Task: estimate the r2SCAN result for a Zn atom (with a share of the trapped electrons; neighbours O at 1.96 and 1.97 Å; nearest metal Ga at 2.40 Å; 4.02 Å from the defect) at an O vacancy holding one H (charge -1; as H on metal; the missing O was bonded to 1 Ga and 3 Zn; nearest metals Ga at 1.7 Å, Zn at 1.8 Å, Zn at 2.1 Å, Ga at 3.7 Å and In at 3.7 Å) in amorphous InGaZnO4 of low density (4.75 g/cm³) (remark: such values missed their lab check; a learned potential made the glass; it may ionize in a larger cell; metals trap two of the electrons, and in HSE06 such forms are almost never as stable as charge +1).
Answer: ⁶⁷Zn NQCC (C_Q) 34.1 MHz and quadrupolar asymmetry parameter ηQ 0.60